Computed values

disordered RuO2 layer on Ru(0001), with 3.8 OH per nm² (a model of ruthenium's native oxide), reaction O-H* + HfCl4 → O-HfCl3* + HCl, 1.57 nm² cell by r2SCAN+rVV10 (remark: a structure isn't fully relaxed; one patch of a glass that a learned potential made) → Bader charge of the reacting H atom at the transition state 0.41 e, Bader charge of the reacting Hf atom at the transition state 2.52 e, Bader charge of the reacting Cl atom at the transition state -0.39 e
HfO<sub>2</sub> with the monoclinic P21/c structure and 6.25% cationic substitution by Ce, on a (111) polar-phase template at +2% epitaxial strain, in its own energetically favored orientation, one Hf<sub>30</sub>Ce<sub>2</sub>O<sub>64</sub> quasirandom configuration by r2SCAN+rVV10 (remark: not checked against measurements) → shortest edge of the pseudocubic cell 4.965 Å, middle edge of the pseudocubic cell 5.118 Å, longest edge of the pseudocubic cell 5.324 Å